Calculated properties

Within r2SCAN molecular dynamics, one impact of a neutral 15 eV Ar atom on structurally rearranged amorphous Si3N4 surface bearing NH2 and NH groups (incident along the normal, on a line that passes 1.12 Å from N 4.2 Å below the top and 0.41 Å from Si 5.2 Å below the top, slab at 0 K) (remark: the total energy wasn't well conserved; one trajectory, not a mean; a learned potential made the glass) is found to have a greatest recoil energy of any of the slab's Si atoms of 0.46 eV, a greatest recoil energy of any of the slab's N atoms of 2.84 eV and a greatest recoil energy of any of the slab's H atoms of 0.26 eV. Within r2SCAN molecular dynamics, one impact of a neutral 15 eV Ar atom on Cl-passivated 2×1 Si(100) surface with each dimer atom capped by a single Cl (incident along the normal, aimed at a point 0.1 Å from the middle of the widest gap between the top atoms, on a line that passes 1.90 Å from Si 1.2 Å below the top and 0.15 Å from Si 2.5 Å below the top, slab at 0 K) (remark: the total energy wasn't well conserved; one trajectory, not a mean) is found to have a greatest recoil energy of any of the slab's Si atoms of 2.77 eV and a greatest recoil energy of any of the slab's Cl atoms of 0.23 eV.